Simulation summary

We ran DFT (PBEsol) on Zn4SSe2Te (Pmm2, No. 25) and found that its enthalpy of formation is -0.6 eV per atom.
We ran hybrid DFT (HSE06) on Y2InSn (Amm2, No. 38) (remark: doubtful: it includes the strain energy of another functional's geometry) and found that its enthalpy of formation is -0.8 eV per atom.
When Ca4PSbO (I4mm, No. 107) is calculated with SevenNet-0 (machine-learned potential), the enthalpy of formation is -1.7 eV per atom.
When TiIrZn2 (F-43m, No. 216) is calculated with SCAN+rVV10, the enthalpy of formation is -0.5 eV per atom.
We ran DFT-LDA on double perovskite Sr2AlTaO6 (Fm-3m) and found that its enthalpy of formation is -3.5 eV per atom.
We ran hybrid DFT (HSE06) on AuCuGaAl (Cmme) (remark: doubtful: it includes the strain energy of another functional's geometry) and found that its enthalpy of formation is -0.1 eV per atom.
We ran hybrid DFT (HSE06) on AgAuAl2Se4 (I-4, No. 82) and found that its enthalpy of formation is -0.7 eV per atom.
When CaAg3Ga2 (P6/mmm, No. 191) is calculated with BEEF-vdW (remark: doubtful: it includes the strain energy of another functional's geometry), the enthalpy of formation is -0.2 eV per atom.
When ordered HgSe0.8Te0.2 (R-3m, No. 166) is calculated with DFT (r2SCAN), the enthalpy of formation is -0.1 eV per atom.
When TaNbCN (Pmm2) is calculated with DFT-LDA, the enthalpy of formation is -0.9 eV per atom.
We ran SevenNet-l3i5 (machine-learned potential) on BaAg2Ga (R-3m) and found that its enthalpy of formation is -0.3 eV per atom.
We ran GAM on BaSrScSbO6 (Cm, No. 8) and found that its enthalpy of formation is -2.4 eV per atom.
We ran DFT (PBEsol) on ordered Ba0.5Sr0.5Al2 (Imm2, No. 44) and found that its enthalpy of formation is -0.3 eV per atom.
We ran MACE-MPA-0+D3(BJ) (machine-learned potential) on K4PdP2S8 (P-1, No. 2) and found that its enthalpy of formation is -1.0 eV per atom.
We ran MACE-MPA-0 (machine-learned potential) on GdSiO (C2/m, No. 12) and found that its enthalpy of formation is -2.2 eV per atom.
When ZrVAl2 (I4/mmm) is calculated with PET-MAD-S 1.6 (machine-learned potential), the enthalpy of formation is -0.3 eV per atom.